Simulation summary

Calculations on Bi2 Mg1 Te4 (space group R-3m, rhombohedral) with the study of doping limits (r²SCAN+rVV10, against HSE06's band edges) yield a n-type doping limit below the conduction-band bottom of 0.52 eV, a p-type doping limit above the valence-band top of 0.36 eV and a higher doping limit of 0.52 eV.
Calculations on SrRh2O4 (space group Pmmn) with the study of doping limits (r²SCAN, against HSE06's band edges) yield a n-type doping limit below the conduction-band bottom of 1.09 eV and a p-type doping limit above the valence-band top of -0.08 eV.
With the study of doping limits (r²SCAN, against HSE06's band edges), we obtain for Mg2 O5 W1 (space group Cmcm, orthorhombic) a n-type doping limit below the conduction-band bottom of -0.34 eV and a p-type doping limit above the valence-band top of 2.02 eV.
With the study of doping limits (r²SCAN, against HSE06's band edges), we obtain for CuPt-ordered InGaP2 (space group R3m) a n-type doping limit below the conduction-band bottom of -0.52 eV, a p-type doping limit above the valence-band top of -0.48 eV and a higher doping limit of -0.48 eV.
Calculations on KNd2NbO6 (space group C2/m) with the study of doping limits (r²SCAN, against HSE06's band edges) yield a n-type doping limit below the conduction-band bottom of 0.35 eV and a p-type doping limit above the valence-band top of 1.37 eV.
With the study of doping limits (r²SCAN, against HSE06's band edges), we obtain for B9 Rb4 S9 (space group P-1, triclinic) a n-type doping limit below the conduction-band bottom of 1.12 eV.
Calculations on Ag1 Al1 Hg2 Te4 (space group Pmn21, orthorhombic) with the study of doping limits (r²SCAN, against HSE06's band edges) yield a n-type doping limit below the conduction-band bottom of 0.06 eV, a p-type doping limit above the valence-band top of 0.21 eV and a lower doping limit of 0.06 eV.
With the study of doping limits (r²SCAN, against HSE06's band edges), we obtain for O2 Sn3 Sr9 (space group P-3m1, trigonal) a n-type doping limit below the conduction-band bottom of -0.06 eV and a p-type doping limit above the valence-band top of -0.32 eV.